Relaxed structures from a DFT study of these cases:
- an O vacancy with 2 N in place of 2 O beside it near the interface of amorphous SiO2 on β-Ga2O3(-201)
- an O vacancy near the interface of amorphous SiO2 on β-Ga2O3(-201)

They can include metastable forms and reference structures, such as a clean host or a free molecule. Learned potentials proposed many of the starting structures, and made any amorphous part.

A periodic cell (Ga60N2O153Si33, charge +3, net moment 1 μB), relaxed in r2SCAN:
248
Lattice="10.5862 0 0 0.3246 10.5813 0 0 0 27.0751" pbc="T T T"
Ga 4.096 6.825 0.28
Ga 7.996 0.584 0.36
Ga 10.257 2.888 0.615
Ga 1.755 4.758 0.669
O 9.776 1.108 0.849
O 3.508 5.162 0.849
O 5.815 7.156 0.904
O 8.053 9.384 0.889
O 1.412 3.032 1.13
O 8.974 6.535 1.058
O 2.064 0.329 1.22
Ga 6.378 8.824 1.281
O 10.771 8.872 1.268
O 6.949 1.617 1.426
O 3.04 7.983 1.389
O 4.112 2.372 1.474
O 6.291 4.471 1.472
O 5.141 10.092 1.525
O 9.082 3.838 1.604
O 0.85 5.944 1.728
Ga 4.549 4.082 2.202
Ga 0.148 0.073 2.262
Ga 5.313 1.199 2.318
Ga 7.438 3.222 2.292
Ga 6.575 6.102 2.336
Ga 9.035 8.44 2.253
Ga 2.467 2.084 2.39
Ga 1.478 7.54 2.41
Ga 3.52 9.597 2.391
Ga 9.694 5.448 2.526
O 7.194 7.989 2.976
O 0.785 1.508 3.326
O 1.705 9.302 3.328
O 9.524 10.036 3.263
O 3.48 0.726 3.447
O 2.981 3.664 3.414
O 5.083 5.666 3.421
O 10.04 7.276 3.423
O 5.776 2.857 3.453
O 7.956 5.315 3.46
O 6.336 0.106 3.669
O 8.499 2.282 3.695
O 4.507 8.55 3.711
O 10.688 4.396 3.791
O 2.294 6.559 3.832
Ga 8.025 0.584 4.139
Ga 10.215 2.675 4.161
Ga 1.837 4.821 4.196
Ga 6.185 9.031 4.234
Ga 4.033 6.871 4.251
Ga 5.595 3.038 5.243
Ga 1.543 9.388 5.197
Ga 3.409 0.898 5.271
Ga 7.777 5.188 5.28
Ga 9.953 7.286 5.268
O 5.067 1.388 5.91
O 7.257 3.543 5.916
O 1.017 7.767 5.92
O 3.192 9.824 5.889
O 7.875 0.663 6.047
O 9.438 5.649 5.954
O 0.371 10.574 6.012
O 2.254 2.098 6.074
O 10.073 2.791 6.068
O 4.464 4.21 6.117
O 1.701 4.903 6.096
O 6.605 6.368 6.083
O 3.863 7.011 6.132
O 8.755 8.453 6.053
O 6.023 9.12 6.089
Ga 0.673 1.528 7.019
Ga 8.301 2.417 7.043
Ga 9.396 10.012 7.017
Ga 6.102 0.304 7.083
Ga 2.886 3.636 7.055
Ga 10.509 4.515 7.067
Ga 5.064 5.756 7.085
Ga 2.1 6.639 7.079
Ga 7.217 7.886 7.094
Ga 4.236 8.765 7.1
O 9.472 1.179 8.078
O 1.109 3.29 8.109
O 3.318 5.392 8.145
O 0.564 6.026 8.141
O 5.464 7.521 8.141
O 7.612 9.615 8.105
O 4.849 10.306 8.128
O 6.777 1.818 8.155
O 8.95 3.917 8.207
O 2.702 8.168 8.178
O 1.635 0.489 8.325
O 10.386 8.957 8.332
O 3.869 2.601 8.391
O 6.059 4.738 8.421
O 8.214 6.826 8.432
Ga 9.967 7.235 8.764
Ga 1.506 9.382 8.82
Ga 3.334 0.917 8.851
Ga 5.588 3.011 8.852
Ga 7.771 5.112 8.912
Ga 9.243 1.369 9.9
Ga 0.939 3.419 9.934
Ga 7.461 9.747 9.939
Ga 3.202 5.453 9.967
Ga 5.328 7.629 9.959
O 0.327 1.802 10.54
O 9.135 10.257 10.492
O 2.618 3.832 10.618
O 6.964 8.092 10.648
O 5.917 0.31 10.674
O 3.007 0.991 10.73
O 5.537 3.172 10.73
O 4.827 6.014 10.707
O 2.029 6.678 10.72
O 9.907 7.295 10.659
O 4.238 8.861 10.771
O 1.403 9.464 10.758
O 10.357 4.534 10.865
O 7.573 5.28 10.91
O 8.157 2.422 11.009
Ga 8.22 7.026 11.523
Ga 2.661 8.243 11.563
Ga 10.241 9.186 11.629
Ga 5.799 4.734 11.72
Ga 0.513 6.086 11.699
Ga 4.647 10.548 11.672
Ga 1.358 0.793 11.758
Ga 6.441 1.79 11.782
Ga 8.833 3.95 11.9
Ga 3.507 2.814 11.991
O 4.719 1.573 12.624
O 8.743 8.555 12.55
O 10.453 0.12 12.702
O 4.263 4.397 12.826
O 0.672 7.831 12.823
O 1.921 2.242 12.904
O 9.222 5.686 12.877
O 3.225 9.91 12.91
O 1.467 5.072 13.001
O 6.927 3.845 13.138
O 3.413 7.307 13.056
N 7.312 0.737 13.175
O 9.678 2.903 13.316
Ga 9.137 1.129 13.458
Ga 3.139 5.601 13.577
Ga 0.811 3.471 13.719
O 7.127 6.958 13.707
Ga 7.47 8.764 13.849
N 6.813 10.467 13.764
Ga 3.775 8.741 14.13
Si 8.477 6.197 14.258
Si 0.386 7.88 14.432
Si 6.933 3.821 14.803
O 9.484 7.334 14.911
O 0.82 9.356 14.959
O 1.432 6.856 15.092
O 7.999 5.001 15.217
O 4.838 7.876 15.223
O 7.502 2.417 15.384
O 0.735 4.153 15.419
O 9.267 0.499 15.484
O 5.478 4.07 15.493
O 3.137 5.268 15.592
Si 1.452 5.475 15.954
Si 0.483 10.473 16.102
O 1.183 1.135 16.289
Si 8.052 1.283 16.385
O 3.17 2.881 16.371
Si 4.144 4.163 16.396
Si 4.866 8.245 16.794
O 3.875 9.553 16.861
O 6.872 0.37 16.969
O 6.415 8.554 17.148
Si 2.098 2.084 17.306
O 0.948 5.873 17.398
O 0.377 9.619 17.438
O 8.936 1.813 17.601
O 4.246 7.18 17.831
O 4.416 4.643 17.91
Si 6.76 9.835 18.094
O 3.063 1.208 18.244
O 8.014 4.146 18.152
O 1.232 3.01 18.298
Si 3.774 10.249 18.358
O 9.119 6.43 18.629
O 6.444 6.177 18.73
Si 8.425 2.741 18.832
Si 4.841 5.986 18.773
Si 10.734 6.281 18.764
Si 0.924 9.261 18.946
O 5.33 10.132 18.861
Si 7.861 5.49 19.057
O 7.978 9.53 19.09
O 2.51 9.557 19.1
O 0.733 7.695 19.228
O 7.088 2.109 19.493
Si 0.586 3.478 19.741
O 9.681 2.849 19.826
O 0.496 5.093 19.777
O 10.512 10.144 19.859
O 4.26 6.032 20.27
Si 8.984 9.815 20.352
O 7.873 5.025 20.593
Si 6.917 1.571 21.038
O 1.394 3.048 21.037
O 8.075 0.467 21.177
O 5.46 0.911 21.239
O 9.115 8.546 21.333
O 3.308 10.314 21.708
Si 4.349 5.662 21.891
O 7.284 2.794 22.008
Si 7.261 4.41 21.976
O 5.697 4.791 22.062
Si 4.128 0.848 22.164
O 3.542 2.334 22.175
Si 2.328 3.365 22.326
O 2.996 4.838 22.254
O 0.898 8.798 22.534
Si 9.844 8.653 22.795
Si 2.163 9.806 22.818
O 4.481 6.923 22.897
O 8.236 4.954 23.128
O 1.178 0.615 23.279
O 9.301 10.013 23.501
O 9.326 7.349 23.599
O 4.571 0.531 23.682
O 1.463 3.126 23.702
O 3.067 9.231 24.02
Si 8.245 6.234 24.12
O 6.706 6.654 24.222
Si 0.917 1.748 24.381
Si 5.198 7.202 24.366
Si 4.412 9.922 24.647
O 9.925 1.626 24.744
O 5.52 8.775 24.667
Si 9.005 0.26 24.888
O 7.676 0.729 25.649
O 8.681 5.794 25.599
O 4.259 6.673 25.558
O 1.661 1.436 25.806
O 9.932 9.716 25.918
O 4.084 10.499 26.126
O 0.223 7.222 26.307
O 1.812 9.367 26.333
Si 2.253 0.176 26.654
O 10.692 4.631 26.709
Si 9.764 6.038 26.744
Si 0.375 8.776 26.682

A periodic cell (Ga60N2O153Si33, charge +4), relaxed in r2SCAN:
248
Lattice="10.5862 0 0 0.3246 10.5813 0 0 0 27.0751" pbc="T T T"
Ga 7.988 0.585 0.346
Ga 4.088 6.815 0.272
Ga 10.251 2.889 0.603
Ga 1.747 4.758 0.663
O 9.765 1.111 0.844
O 3.497 5.162 0.864
O 5.804 7.155 0.899
O 8.047 9.386 0.882
O 1.397 3.039 1.145
O 8.973 6.54 1.055
O 2.056 0.336 1.217
Ga 6.371 8.824 1.252
O 10.766 8.877 1.261
O 6.947 1.615 1.423
O 3.034 7.98 1.385
O 4.102 2.375 1.471
O 6.283 4.476 1.47
O 5.134 10.092 1.514
O 9.079 3.836 1.605
O 0.847 5.937 1.738
Ga 4.541 4.084 2.197
Ga 9.027 8.441 2.242
Ga 0.138 0.078 2.252
Ga 5.306 1.2 2.302
Ga 7.431 3.225 2.279
Ga 6.565 6.108 2.331
Ga 2.459 2.086 2.388
Ga 1.468 7.545 2.399
Ga 3.51 9.6 2.373
Ga 9.687 5.448 2.518
O 7.183 7.994 2.969
O 0.775 1.505 3.333
O 1.695 9.306 3.323
O 9.514 10.038 3.261
O 3.471 0.728 3.441
O 5.77 2.862 3.445
O 2.977 3.662 3.425
O 5.077 5.67 3.426
O 10.031 7.28 3.42
O 7.95 5.322 3.456
O 6.318 0.12 3.675
O 8.482 2.294 3.704
O 4.487 8.565 3.714
O 10.668 4.405 3.805
O 2.275 6.572 3.839
Ga 8.013 0.59 4.123
Ga 10.204 2.679 4.15
Ga 1.824 4.828 4.176
Ga 4.019 6.88 4.232
Ga 6.172 9.037 4.214
Ga 5.59 3.045 5.228
Ga 1.538 9.393 5.185
Ga 3.403 0.906 5.257
Ga 7.774 5.188 5.269
Ga 9.948 7.286 5.258
O 5.052 1.404 5.919
O 7.243 3.553 5.931
O 1.003 7.781 5.933
O 3.177 9.842 5.901
O 7.868 0.668 6.045
O 9.424 5.659 5.969
O 0.37 10.574 6.025
O 2.248 2.099 6.079
O 10.062 2.792 6.071
O 4.464 4.213 6.119
O 1.689 4.91 6.09
O 6.607 6.371 6.082
O 3.853 7.023 6.123
O 8.758 8.454 6.061
O 6.018 9.13 6.081
Ga 0.666 1.535 7.012
Ga 8.297 2.417 7.035
Ga 2.874 3.648 7.032
Ga 9.392 10.015 7.006
Ga 6.099 0.309 7.065
Ga 10.505 4.518 7.058
Ga 5.056 5.77 7.06
Ga 2.093 6.647 7.065
Ga 7.213 7.893 7.077
Ga 4.232 8.775 7.085
O 9.459 1.178 8.089
O 1.093 3.296 8.114
O 3.31 5.402 8.131
O 0.562 6.028 8.149
O 5.461 7.533 8.125
O 7.607 9.621 8.102
O 4.851 10.315 8.136
O 6.77 1.822 8.163
O 8.945 3.913 8.223
O 2.701 8.175 8.182
O 1.616 0.508 8.347
O 3.845 2.625 8.388
O 6.043 4.767 8.426
O 8.206 6.842 8.447
O 10.367 8.976 8.361
Ga 3.326 0.932 8.819
Ga 5.571 3.034 8.795
Ga 9.964 7.242 8.75
Ga 1.5 9.39 8.802
Ga 7.765 5.122 8.88
Ga 9.24 1.361 9.903
Ga 0.919 3.423 9.933
Ga 3.182 5.453 9.943
Ga 5.324 7.63 9.934
Ga 7.467 9.732 9.924
O 9.113 10.268 10.547
O 0.309 1.812 10.571
O 2.595 3.846 10.629
O 6.953 8.087 10.644
O 5.957 0.292 10.726
O 3.023 1.024 10.723
O 5.506 3.188 10.696
O 4.795 6.033 10.704
O 2.011 6.686 10.699
O 9.902 7.311 10.668
O 4.244 8.873 10.75
O 1.402 9.476 10.768
O 10.338 4.54 10.889
O 7.553 5.284 10.92
O 8.156 2.399 11.062
Ga 8.217 7.034 11.505
Ga 2.672 8.24 11.517
Ga 10.23 9.166 11.636
Ga 4.64 10.551 11.639
Ga 1.368 0.778 11.745
Ga 6.421 1.842 11.72
Ga 5.779 4.751 11.684
Ga 0.519 6.09 11.691
Ga 8.812 3.967 11.915
Ga 3.513 2.805 11.97
O 4.759 1.568 12.626
O 8.693 8.556 12.568
O 10.458 0.105 12.718
O 4.274 4.394 12.819
O 0.638 7.825 12.837
O 1.936 2.23 12.903
O 9.165 5.716 12.899
O 3.238 9.936 12.896
O 1.471 5.085 13.001
O 3.366 7.319 13.037
O 6.934 3.815 13.128
N 7.345 0.73 13.234
O 9.699 2.937 13.34
Ga 9.251 1.175 13.521
Ga 3.153 5.605 13.57
N 6.983 10.395 13.615
Ga 0.853 3.481 13.719
O 7.107 6.986 13.955
Ga 3.684 8.743 14.137
Ga 7.732 8.693 14.126
Si 8.466 6.163 14.318
Si 0.407 7.874 14.446
Si 6.951 3.78 14.793
O 9.461 7.388 14.931
O 0.883 9.344 14.966
O 1.411 6.823 15.102
O 8.059 4.911 15.232
O 4.725 7.854 15.226
O 7.521 2.336 15.306
O 0.766 4.13 15.428
O 9.321 0.489 15.477
O 5.51 4.032 15.496
O 3.161 5.262 15.584
Si 1.48 5.448 15.976
Si 0.547 10.458 16.122
O 1.231 1.123 16.311
Si 8.095 1.276 16.389
O 3.198 2.885 16.39
Si 4.175 4.165 16.404
Si 4.832 8.246 16.786
O 6.925 0.326 16.921
O 3.865 9.571 16.865
O 6.406 8.556 17.058
Si 2.138 2.084 17.336
O 0.979 5.852 17.416
O 0.396 9.594 17.44
O 8.96 1.85 17.58
O 4.457 4.667 17.902
O 4.253 7.202 17.86
Si 6.781 9.796 18.059
O 8.017 4.16 18.156
O 3.113 1.218 18.27
O 1.251 3.001 18.311
Si 3.795 10.25 18.373
O 9.148 6.424 18.636
O 6.468 6.212 18.731
Si 8.435 2.756 18.834
Si 4.865 6.004 18.789
Si 10.761 6.269 18.786
O 5.363 10.1 18.835
Si 0.938 9.253 18.963
O 8.002 9.479 19.043
Si 7.875 5.503 19.069
O 2.52 9.572 19.107
O 0.766 7.685 19.237
O 7.099 2.093 19.458
O 9.693 2.847 19.825
Si 0.604 3.466 19.76
O 0.518 5.081 19.798
O 10.504 10.136 19.848
O 4.279 6.029 20.279
Si 8.976 9.786 20.335
O 7.872 5.027 20.597
Si 6.897 1.564 21.008
O 1.417 3.021 21.044
O 8.024 0.427 21.143
O 5.42 0.947 21.188
O 9.12 8.524 21.318
O 3.29 10.331 21.705
Si 4.352 5.653 21.904
O 7.292 2.78 21.974
Si 7.26 4.397 21.98
O 5.695 4.773 22.07
Si 4.126 0.846 22.168
O 3.54 2.329 22.261
O 2.992 4.835 22.252
Si 2.324 3.363 22.353
O 0.892 8.806 22.528
Si 9.84 8.644 22.788
Si 2.158 9.812 22.823
O 4.483 6.916 22.906
O 8.233 4.936 23.133
O 1.176 0.616 23.302
O 9.281 10.004 23.484
O 4.635 0.466 23.648
O 9.326 7.337 23.588
O 1.426 3.14 23.707
O 3.073 9.227 24.011
Si 8.243 6.226 24.115
O 6.707 6.654 24.213
Si 0.886 1.759 24.385
Si 5.193 7.179 24.383
Si 4.416 9.913 24.649
O 9.891 1.626 24.726
O 5.496 8.744 24.746
Si 8.984 0.252 24.872
O 7.655 0.712 25.639
O 8.678 5.795 25.597
O 4.252 6.614 25.557
O 1.612 1.462 25.825
O 9.928 9.715 25.902
O 4.064 10.549 26.1
O 0.227 7.224 26.307
O 1.81 9.379 26.328
Si 2.236 0.198 26.645
O 10.688 4.633 26.708
Si 9.762 6.043 26.738
Si 0.372 8.782 26.672

A periodic cell (Ga60N2O153Si33, charge +4), relaxed in r2SCAN:
248
Lattice="10.5862 0 0 0.3246 10.5813 0 0 0 27.0751" pbc="T T T"
Ga 8.015 0.59 0.344
Ga 4.113 6.809 0.275
Ga 10.29 2.889 0.583
Ga 1.777 4.765 0.651
O 9.792 1.115 0.838
O 3.523 5.165 0.886
O 5.833 7.161 0.886
O 8.08 9.393 0.888
O 8.997 6.541 1.051
O 2.071 0.347 1.209
O 1.427 3.053 1.153
Ga 6.4 8.83 1.219
O 10.789 8.882 1.257
O 6.985 1.627 1.423
O 3.061 7.99 1.371
O 4.135 2.386 1.462
O 6.32 4.486 1.455
O 5.168 10.102 1.488
O 9.12 3.842 1.585
O 0.878 5.95 1.717
Ga 0.172 0.088 2.244
Ga 4.58 4.091 2.192
Ga 9.059 8.45 2.244
Ga 5.34 1.21 2.283
Ga 7.473 3.243 2.264
Ga 6.609 6.116 2.315
Ga 3.542 9.608 2.345
Ga 2.493 2.098 2.382
Ga 1.494 7.554 2.388
Ga 9.73 5.451 2.502
O 7.218 7.997 2.958
O 0.815 1.509 3.333
O 1.737 9.316 3.315
O 9.55 10.052 3.259
O 3.512 0.734 3.422
O 5.81 2.878 3.433
O 3.022 3.66 3.433
O 7.993 5.322 3.438
O 5.118 5.681 3.411
O 10.08 7.291 3.408
O 6.351 0.138 3.664
O 8.525 2.319 3.694
O 4.517 8.579 3.698
O 10.716 4.415 3.791
O 2.311 6.58 3.826
Ga 8.047 0.618 4.098
Ga 10.249 2.691 4.144
Ga 1.87 4.835 4.173
Ga 4.057 6.89 4.213
Ga 6.206 9.05 4.183
Ga 3.453 0.936 5.231
Ga 5.636 3.08 5.211
Ga 10.021 7.298 5.245
Ga 1.612 9.409 5.175
Ga 7.833 5.197 5.251
O 5.097 1.437 5.905
O 7.29 3.569 5.926
O 9.482 5.673 5.943
O 1.065 7.81 5.935
O 3.246 9.875 5.908
O 0.126 0.012 6.025
O 7.928 0.713 6.029
O 6.65 6.392 6.026
O 8.825 8.485 6.016
O 2.308 2.124 6.061
O 10.122 2.807 6.064
O 4.508 4.241 6.1
O 1.742 4.932 6.087
O 3.9 7.044 6.105
O 6.073 9.161 6.054
Ga 6.159 0.357 7.014
Ga 0.739 1.562 7.003
Ga 8.354 2.448 7.035
Ga 2.934 3.669 7.026
Ga 5.112 5.792 7.036
Ga 7.284 7.892 7.011
Ga 9.469 10.036 6.963
Ga 10.559 4.545 7.056
Ga 2.153 6.666 7.067
Ga 4.306 8.795 7.061
O 7.692 9.672 8.003
O 9.525 1.197 8.083
O 1.172 3.308 8.094
O 3.374 5.428 8.132
O 0.613 6.067 8.131
O 5.524 7.567 8.074
O 6.809 1.834 8.207
O 9.003 3.934 8.195
O 2.781 8.203 8.183
O 4.973 10.329 8.188
O 1.698 0.527 8.345
O 3.916 2.637 8.376
O 6.112 4.8 8.384
O 8.275 6.861 8.368
O 10.406 9.011 8.386
Ga 3.407 0.945 8.83
Ga 5.623 3.096 8.827
Ga 10.013 7.26 8.781
Ga 1.56 9.407 8.787
Ga 7.831 5.152 8.882
Ga 7.533 9.787 9.765
Ga 9.346 1.434 9.885
Ga 1.073 3.423 9.915
Ga 5.368 7.714 9.873
Ga 3.277 5.496 9.954
O 7.034 8.168 10.471
O 0.422 1.824 10.566
O 2.727 3.87 10.613
O 9.133 10.352 10.589
O 3.157 1.049 10.741
O 5.517 3.352 10.734
O 4.88 6.138 10.686
O 2.059 6.694 10.697
O 9.904 7.322 10.691
O 1.498 9.455 10.748
O 10.486 4.559 10.788
O 7.685 5.284 10.832
O 4.352 8.953 10.786
O 8.202 2.483 10.972
O 6.281 0.185 11.145
Ga 8.142 7.135 11.529
Ga 2.778 8.232 11.473
Ga 4.37 0.023 11.748
Ga 0.556 6.086 11.732
Ga 10.404 9.094 11.656
Ga 1.485 0.828 11.806
Ga 6.486 2.179 11.81
Ga 9.005 3.986 11.809
Ga 5.942 5.03 11.819
Ga 3.651 2.942 12.006
Ga 8.088 10.423 12.375
O 8.711 8.723 12.515
O 0.008 0.111 12.709
O 4.901 1.622 12.675
O 4.378 4.539 12.85
O 2.08 2.293 12.905
O 9.401 5.542 12.892
O 0.618 7.783 12.857
O 1.577 5.067 12.988
O 3.385 7.369 13.03
O 3.302 10.008 12.956
O 6.904 3.619 13.108
O 7.091 6.541 13.057
O 9.803 2.893 13.261
Ga 9.303 1.162 13.565
Ga 0.912 3.492 13.723
Ga 3.185 5.669 13.651
Si 8.366 6.12 14.045
N 6.046 9.404 14.134
Ga 3.674 8.753 14.181
Si 10.807 7.807 14.452
N 7.006 9.413 14.659
Si 6.857 3.721 14.784
O 9.283 7.278 14.773
O 0.707 9.275 14.987
O 7.816 5.005 15.084
O 1.269 6.777 15.101
O 7.472 2.312 15.329
O 0.714 4.08 15.436
O 4.419 7.683 15.373
O 9.279 0.512 15.513
O 5.406 3.942 15.482
O 3.079 5.236 15.614
Si 1.378 5.423 15.987
Si 0.462 10.406 16.143
O 1.175 1.059 16.318
Si 8.03 1.242 16.42
O 3.112 2.846 16.392
Si 4.091 4.12 16.416
Si 4.647 8.176 16.892
O 3.724 9.531 16.941
O 6.853 0.301 16.971
O 6.218 8.523 17.113
Si 2.05 2.049 17.34
O 0.881 5.819 17.432
O 0.328 9.565 17.476
O 8.892 1.821 17.615
O 4.4 4.621 17.908
O 4.111 7.159 18.009
Si 6.664 9.759 18.082
O 7.998 4.152 18.173
O 3.028 1.215 18.3
O 1.163 2.977 18.308
Si 3.694 10.248 18.435
O 6.394 6.169 18.735
O 9.079 6.422 18.702
Si 4.797 5.935 18.838
Si 10.693 6.25 18.813
Si 8.394 2.745 18.86
O 5.265 10.107 18.88
Si 0.849 9.234 19.002
Si 7.809 5.484 19.094
O 7.882 9.409 19.065
O 2.418 9.59 19.187
O 0.714 7.659 19.265
O 7.049 2.106 19.485
Si 0.557 3.444 19.773
O 0.464 5.058 19.82
O 9.646 2.824 19.862
O 10.384 10.104 19.866
O 4.254 5.911 20.341
Si 8.86 9.733 20.345
O 7.769 4.995 20.621
Si 6.828 1.557 21.019
O 1.412 3.005 21.037
O 7.89 0.362 21.157
O 5.318 1.019 21.162
O 9.046 8.48 21.337
O 3.227 10.348 21.713
O 7.271 2.739 22.011
Si 7.214 4.356 22.021
Si 4.318 5.595 21.97
Si 4.072 0.845 22.183
O 5.647 4.702 22.18
O 2.938 4.818 22.326
O 3.462 2.306 22.396
Si 2.256 3.352 22.388
O 0.849 8.799 22.521
Si 9.799 8.619 22.786
Si 2.113 9.803 22.831
O 4.473 6.888 22.933
O 8.21 4.911 23.15
O 1.128 0.59 23.351
O 9.233 9.975 23.484
O 4.665 0.384 23.607
O 9.322 7.308 23.602
O 1.307 3.143 23.708
O 3.049 9.204 23.999
Si 8.235 6.203 24.127
O 6.708 6.658 24.237
Si 0.81 1.756 24.397
Si 5.182 7.147 24.408
Si 4.391 9.89 24.64
O 9.817 1.614 24.727
O 5.444 8.707 24.822
Si 8.935 0.225 24.867
O 8.684 5.77 25.607
O 4.247 6.545 25.57
O 7.609 0.666 25.651
O 1.537 1.489 25.848
O 9.918 9.71 25.9
O 3.705 0.023 26.055
O 0.233 7.228 26.294
O 1.804 9.396 26.319
Si 2.212 0.224 26.63
O 10.722 4.636 26.693
Si 9.78 6.038 26.73
Si 0.373 8.785 26.663
